Simulation summary

| crystal | symmetry | case | theory | remark | result |
|---|---|---|---|---|---|
| A-lanthanum oxide | - | H$_{i}$-Y$_{La}$ associate, charge +1, C1 symmetry, local vibrational mode: the 3rd highest of 3, a bend or wag of H across its bond to O | r²SCAN | - | vibrational frequency in the harmonic approximation 667 cm⁻¹ |
| hafnon (hafnium silicate) | - | Ni$_{Hf}$ defect, M$_{tot}$ = 3 μ_B at q = +1, M$_{tot}$ = 2 μ_B at q = 0 | HISS | such values missed their lab check | photoluminescence linewidth at 0 K for recombination of a conduction-band electron with the defect in charge state +1 0.58 eV |
| zinc-blende indium phosphide | F$\bar{4}$3m | Va$_{In}$-Se$_{P}$ associate, charge -2, atom: Se with 3 In at 2.65 Å, part of the defect | PBEsol ΔSCF on r2SCAN geometries | such values missed their lab check, which had only other elements; one k-point can split like atoms by about 0.3 eV | Se 3d BE shift referenced to the selenium-on-phosphorus defect with charge +1 -1.09 eV |
| the reaction CH3CH(CH3)OH* → CH3C(CH3)OH* + H* on Ir(111) precovered with 1.9 (Cp) per nm² | - | 1.61 nm² cell | rev-vdW-DF2 | this method missed its lab check on clean surfaces' barriers; the layer has a lower arrangement that the search missed; it binds differently on the clean surface; the clean surface's cell may differ in width | ΔE$_{TS}$ relative to the clean surface (gas-phase reference for both) 0.17 eV |
| amorphous In-Ga-Zn oxide (In:Ga:Zn = 5:1:3) | - | O atom (of a hydroxyl; neighbours Zn at 2.02 Å (which has 4 O), Zn at 2.03 Å (4 O), Zn at 2.08 Å (4 O); H at 0.997 Å; 1.0 Å from the defect) at interstitial H (charge +1; as a hydroxyl; nearest metals Zn at 2.3 Å, Zn at 2.4 Å, Zn at 2.6 Å, In at 2.8 Å and Zn at 3.0 Å), 1 eV broadening, energy scale calibrated to ZnO's measured peak | r2SCAN with half a core hole | not checked against measurements; a learned potential made the glass | O K-edge XAS peak cross-section (1st of 3 peaks) 0.86 Mb; X-ray absorption cross-section σ at the 2nd of 3 O K-edge peaks 1.45 Mb; σ$_{abs}$ at the 3rd of 3 O K-edge peaks 1.24 Mb |
| a-InGaO (In:Ga = 1:5) | - | O atom (bonded to 3 Ga; 2.73 Å from the defect) at an O vacancy (charge +2; the missing O was bonded to 3 Ga; nearest metals Ga at 2.2 Å, Ga at 2.3 Å, Ga at 2.3 Å, Ga at 3.4 Å and In at 3.4 Å) | HSE06 on r2SCAN geometries | such values missed their lab check; a learned potential made the glass | nuclear quadrupole coupling constant C_Q of ¹⁷O 5.84 MHz |
| parallel bilayer of CdI2-type ZnCl2 on PtS2 sliding from AbC AbC to AbC BcA stacking | - | sites labeled bottom to top, uppercase for anions and lowercase for cations, strained to the same lattice parameter | optB86b-vdW | not checked against measurements; this method probably binds layers somewhat too strongly | interlayer binding energy per unit area in AbC AbC stacking 18.54 meV Å⁻²; sliding energy barrier from AbC AbC stacking 13.81 meV per unit cell; energy barrier per unit area for interlayer sliding away from AbC AbC stacking 1.271 meV Å⁻²; sliding barrier out of AbC BcA stacking 12.34 meV per unit cell |
| bixbyite In2O3 | Ia-3 | Ga on In's site next to N on O's site, charge +3, spin 1, on the In site with 6 O at a mean 2.19 Å, about C1 symmetry, nucleus: O with 1 Ga at 1.97 Å and 3 In at 2.19 to 2.24 Å, 2.99 Å from the atom with the most spin | PBEsol on HSE06 geometries | the ground state is unsure | ¹⁷O isotropic hyperfine coupling constant -3.78 MHz; uniaxial hyperfine constant b of the oxygen-17 nucleus (A∥ = a + 2b) -2.80 MHz; C$_{Q}$(¹⁷O) -2.16 MHz; local spin population from Voronoi analysis 0.035 electrons |
| silicon carbide (SiC) | P6$_{3}$mc | 6H phase, stretched in the [0001] direction, transverse and shear stresses relaxed | RPBE | the same calculation in r2SCAN missed its lab check | ideal tensile strength (first maximum of the true stress) 43.1 GPa |
| monoclinic zirconia | - | Ge$_{Zr}$-F$_{O}$ associate, charge 0, spin 1/2, on the O site with 3 Zr at a mean 2.09 Å, about C1 symmetry, nucleus: O with 3 Zr at 2.11 to 2.19 Å, 2.43 Å from the atom with the most spin | DD-PBE0 on HSE06 geometries | this charge is never the stable one | ¹⁷O isotropic hyperfine coupling constant -32.1 MHz; uniaxial hyperfine constant b of the oxygen-17 nucleus (A∥ = a + 2b) -7.69 MHz; C$_{Q}$(¹⁷O) -0.37 MHz; local spin population from Voronoi analysis 0.057 electrons |
| 5-atom cluster of copper on an α-cristobalite SiO$_{2}$(101) slab terminated with 4.9 single silanols nm⁻² | - | most favorable adsorption geometry found, cluster unreacted with the surface | r2SCAN+rVV10 | this method missed its lab check; may include a change of the surface itself; the intact adatom is only metastable; the flat form isn't level | binding energy per atom relative to isolated adatoms (positive = bound) 1.45 eV; reaction energy for cluster(N) → cluster(N−1) + isolated adatom, all adsorbed 1.77 eV |
| rutile TiO2 | P42/mnm | Co on Ti's site, charge +2, spin 3/2, about Cs symmetry, nucleus: O with 1 Co at 1.81 Å and 2 Ti at 2.22 to 2.24 Å, 2.57 Å from the atom with the most spin | HSE | a lower, rearranged state exists | p contribution to the site's PAW-sphere spin magnetisation 0.677 electrons |
| fluorinated (001)-oriented m-HfO$_{2}$ slab with 7.6 bridge-bonded F atoms per nm² | - | Cl atom (bonded to Si, and to Hf of the surface) of intact adsorbed SiMe3Cl, 0.95 nm⁻² coverage | PBEsol ΔSCF on r2SCAN+rVV10 geometries | its lab check passed, but had no case like this; one of several forms of this termination; the surface is metastable, as it has a lower form; at best metastable, as a reacted form is lower | Cl 2p3/2 binding energy (referenced to the vacuum level of the adsorbate-free surface, calibrated to one measured line) 205.57 eV |
| a-As$_{2}$Se$_{3}$ | - | reaction Se-Se + H2O → Se-OH + H-Se of one molecule with one Se-Se bond, representative site, Se–Se bond 2.31 Å, attacked Se bound to 1 Se and 1 As, leaving Se bound to 1 Se and 1 As at 103° to the bond | rev-vdW-DF2 on r2SCAN+rVV10 geometries | not checked against measurements; a learned potential made the glass | encounter complex energy relative to the infinitely separated molecule and glass -0.49 eV |
| hydroxylated α-Al2O3(0001), with 15.3 bridging OH per nm² | - | band of the symmetric C-H stretch of CH2 bonded to C and Ru (2 modes per cell) at the reacting site after the step Ru(dmbd)(CO)3 → Ru(dmbd)(CO)2* + CO (dmbd = 2,3-dimethylbutadiene), 1.4 nm² cell | GGA-PBEsol | such values missed their lab check in r2SCAN+rVV10; the product may have lower forms | intensity-weighted mean harmonic frequency 2999 cm⁻¹ |
| hydrogen-terminated silicon (111) with one hydrogen atom on each outermost silicon atom | - | O atom (in C3H7O; bonded to C, and to Si of the surface) of reacted acetone (turned into C3H7O (with H from the slab, on Si)), 0.87 nm⁻² coverage | r2SCAN+rVV10 | other products may be lower | oxygen–carbon bond length 1.44 Å; length of the O-Si bond to the substrate 1.65 Å; height above the topmost non-hydrogen atom of the adsorbate-free surface 1.7 Å |
| titanium disilicide (TiSi$_{2}$) | Fddd | freestanding (001) thin film (t = 2.98 nm), a < b < c setting, 14 atomic planes, ordered H adatoms on the top face, coverage 5.1 nm⁻² | r²SCAN | - | density of states at the Fermi energy per conductor atom 0.386 states/(eV atom) |
| transfer of one hydrogen atom from SiH$_{2}$Cl$_{2}$* to the surface, leaving SiHCl$_{2}$*, on CoSi(100) (Co/Si-terminated, 4.3 preadsorbed PF$_{3}$/nm²) | - | slab cell with a surface area of 1.17 nm² | optB88-vdW//rev-vdW-DF2 | not checked against measurements | energy change of the surface reaction, each species adsorbed on its own -0.15 eV |
| In-Ga-Zn oxide (amorphous, 1:1:4 metal atomic ratio) | - | Ga atom (bonded to 4 O; 3.54 Å from the defect) at interstitial H (charge -1; as a hydroxyl; nearest metals Ga at 2.4 Å, Ga at 2.6 Å, Ga at 2.6 Å, Zn at 2.7 Å and Zn at 2.8 Å) | r²SCAN | not checked against measurements; a learned potential made the glass; it may ionize in a larger cell; metals trap two of the electrons, and in HSE06 such forms are almost never as stable as charge +1; includes a lasting rearrangement of the glass; without the cell's charged background, about 0.2 eV higher per unit of positive charge; with the core hole its sign may differ | initial-state Ga 1s binding energy relative to the average for gallium in the defect-free film -0.28 eV; initial-state Ga 1s core-level shift (CLS) from the same atom's binding energy in the pristine structure -0.15 eV |
| RuCp2 adsorbed on Al-terminated RuAl(100) precovered with 16.1 H per nm² | - | slab cell with a surface area of 1.61 nm² | RPBE//rev-vdW-DF2 | the same calculation in rev-vdW-DF2 missed its lab check on clean surfaces | adsorbate binding energy (negative = attractive) -0.56 eV |
| In-Ga-Zn oxide (amorphous, 2:1:3 metal atomic ratio) | - | Zn atom (bonded to 4 O; 2.55 Å from the defect) (the lower in coupling of 2 such) at interstitial H (charge -1; as a hydroxyl; nearest metals Zn at 2.6 Å, Zn at 2.6 Å, In at 2.6 Å, In at 2.8 Å and In at 2.8 Å) | r²SCAN | such values missed their lab check; a learned potential made the glass; it may ionize in a larger cell; metals trap two of the electrons, and in HSE06 such forms are almost never as stable as charge +1; includes a lasting rearrangement of the glass; the sign means little, as η is near 1 | electric quadrupole interaction constant C_Q(⁶⁷Zn) -13.7 MHz; electric field gradient asymmetry parameter 0.92 |
| magnesium oxide (MgO) | Fm$\bar{3}$m | Va$_{O}$-Ga$_{Mg}$ associate, charge 0, spin 1/2, about C4v symmetry, nucleus: O with 6 Mg at 2.10 to 2.12 Å, 3.5 Å from the atom with the most spin, mean of 4 alike | HSE | - | ¹⁷O isotropic hyperfine coupling constant -4.48 MHz; uniaxial hyperfine constant b of the oxygen-17 nucleus (A∥ = a + 2b) -0.92 MHz; C$_{Q}$(¹⁷O) -0.36 MHz; asymmetry parameter η 0.61; local spin population from Voronoi analysis 0.006 electrons; p contribution to the site's PAW-sphere spin magnetisation 0.003 electrons |
| Al(iPr-amd)(CH3)2 adsorbed on Al-terminated NiAl(100) | - | iPr-amd: N,N'-diisopropylacetamidinate | rev-vdW-DF2 | some starts fell apart, so it may be short-lived | adsorption-induced change in zero-point energy -0.01 eV; work function shift on adsorption at 1 adsorbate per 1.49 nm² -0.76 eV; maximum harmonic vibrational wavenumber of the adsorbate 3064 cm⁻¹ |
| zinc-blende CdTe | F-43m | Cl on Te's site next to P on Te's site, charge 0, Cs symmetry, local vibrational mode: the 3rd highest of 4, mainly a stretch of Cd-P | r²SCAN | - | vibrational frequency in the harmonic approximation 284 cm⁻¹; harmonic wavenumber for a supercell of 64 lattice sites with single-k-point sampling 284 cm⁻¹ |
| bare Mo(110) surface | - | surface Mo atom (bonded to H and 10 Mo, and to Si of the adsorbate; level with the adsorbate-free surface's top heavy atom; one of 2 alike) beside reacted SiH2(NHtBu)2 (split into C8H21N2Si (on Mo) and H (on Mo)), 0.65 nm⁻² coverage | r2SCAN ΔSCF on r2SCAN+rVV10 geometries | its lab check passed, but had no case like this; other products may be lower | Mo 3d5/2 core-level binding energy relative to E$_{F}$ (calibrated against one experimental peak) 227.52 eV; XPS chemical shift of Mo 3d5/2 from the substrate component -0.38 eV; Mo 3d5/2 initial-state shift vs. the substrate line -0.33 eV; final-state component of the Mo 3d5/2 CLS (referenced to the substrate line) -0.05 eV |
| F⁻-induced cleavage of the Si-C bond of SiF$_{3}$-CH$_{2}$NH$_{2}$ in water (cluster model of an as-deposited or plasma-treated low-k film) | - | 1 M etchant, 3 more waters treated explicitly, associative channel | PBE0-D3(BJ)/SMD//B3LYP-D4 | this method missed its lab check | Gibbs free energy of the reactant complex relative to the separated reactants at 25 °C 32.5 kJ/mol; relative free energy ΔG of the adduct IM1 at 25 °C (separated reactants taken as zero) -42.0 kJ/mol; Gibbs energy at 25 °C of the second transition state, where the silicon–fluorine bond forms, referenced to infinitely separated reactants -3.1 kJ/mol; ΔG(IM2) relative to isolated reactants (adduct, T = 25 °C) -26.9 kJ/mol; Gibbs energy of the third transition state relative to the separated reactants (Si-C breaks and 3 H transfers, 25 °C) 77.9 kJ/mol; G(product complex) − G(separated reactants) at 25 °C -125.0 kJ/mol |
| V_O filled by one H in amorphous Sn-Zn-O, Sn:Zn = 1:1 | - | - | HSE | a learned potential made the glass; not checked against measurements; leaves out levels buried in the valence band; some of its traps are shallow in r2SCAN, and may ionise in a larger cell | σ of the occupied KS defect level over sites, charge -1 0.46 eV |
| amorphous In-Ga-Zn oxide (In:Ga:Zn = 3:2:1) | - | O atom (bonded to 2 In and 2 Zn; 2.52 Å from the defect) at an O vacancy holding one H (charge -1; as H on metal; the missing O was bonded to 1 In, 1 Ga and 2 Zn; nearest metals Ga at 1.8 Å, Zn at 2.1 Å, In at 2.4 Å, Zn at 2.7 Å and Ga at 3.2 Å) | HSE06 on r2SCAN geometries | such values missed their lab check; a learned potential made the glass; it may ionize in a larger cell; metals trap two of the electrons, and in HSE06 such forms are almost never as stable as charge +1 | nuclear quadrupole coupling constant C_Q of ¹⁷O 1.84 MHz |
| niobium disilicide (NbSi$_{2}$) | P6$_{2}$22 | P$_{i}$ defect, in 1 bar PH$_{3}$ + 1 bar H$_{2}$, provided no compound precipitates | r²SCAN | not checked against measurements | common logarithm of the equilibrium P-to-host atom ratio in solid solution at 100 °C -39.5; common logarithm of the equilibrium P-to-host atom ratio in solid solution at 400 °C -21.8; common logarithm of the equilibrium P-to-host atom ratio in solid solution at 800 °C -13.5 |
| Rh(CH$_{2}$CHCH$_{2}$)(CO)$_{2}$ adsorbed on Rh(111) already carrying 7.9 O adatoms per square nanometre | - | slab cell with a surface area of 1.01 nm² | rev-vdW-DF2 | the layer rearranges into a higher form than its reference, and a lower one may exist; the search may have missed a lower arrangement of the layer | q$_{Bader}$(ads) 0.17 e; ΔΦ (after minus before adsorption) -1.12 eV; maximum harmonic vibrational wavenumber of the adsorbate 3130 cm⁻¹ |
| W | Im-3m | randomly placed Pd atoms on W sites, 3.0 per 100 lattice sites, atoms at rest, averaged over directions | LDA + Kubo-Greenwood on PBEsol geometries | - | residual electrical resistivity 22.0 μΩ-cm; specific residual resistivity of the defects ρ$_{0}$/c 7.3 μΩ cm per % of sites |
| a-InZnO (In:Zn = 1:2) | - | Zn atom (bonded to 4 O; 3.73 Å from the defect) at interstitial H (charge +1; as a hydroxyl; nearest metals Zn at 2.3 Å, Zn at 2.5 Å, Zn at 2.5 Å, In at 2.6 Å and Zn at 2.7 Å) | LAK on r2SCAN geometries | such values missed their lab check; a learned potential made the glass | electric quadrupole interaction constant C_Q(⁶⁷Zn) 15.0 MHz |